amorphous HfO2 on amorphous Al2O3, O atom (bonded to 4 Hf at 2.11 to 2.60 Å; 5.7 Å into the amorphous HfO2 from the interface) in a stack by HSE06 (remark: one small model of the interface) → intrinsic-atomic-orbital (IAO) charge of O (ground state) -0.82 e
amorphous Hf₀.₅Zr₀.₅O₂/amorphous SiO₂ heterostructure, O atom (bonded to 2 Si at 1.57 Å with an angle of 172°; 6.0 Å into the amorphous SiO2 from the interface) in a stack by HSE06 (remark: one small model of the interface) → intrinsic-atomic-orbital (IAO) charge of O (ground state) -0.93 e
orthorhombic-phase (100) HfO₂ on top of a-SiO₂, added O atom (bonded to 1 O at 1.42 Å and 1 Si at 1.68 Å with an angle of 105°; 1.3 Å into the amorphous SiO2 from the interface) at interstitial O (charge 0; 1.3 Å into the amorphous SiO2 from the interface) in a stack by HSE06 (remark: one small model of the interface) → intrinsic-atomic-orbital (IAO) charge of O (ground state) -0.45 e
SiO₂ on the polar planes of SiC (4H polytype, model 4), O atom (bonded to 1 H at 1.00 Å and 2 Si at 1.75 to 1.78 Å; bonded to the added H; 0.9 Å into the amorphous SiO2 from the interface at the Si face (0001) of 4H-SiC) at a regular C-C bond with added H (charge +1; 0.2 Å into the 4H-SiC from the interface at the Si face (0001) of 4H-SiC) in a stack by HSE06 (remark: one small model of the interface; the passivant doesn't stay bonded at the defect) → intrinsic-atomic-orbital (IAO) charge of O (ground state) -0.74 e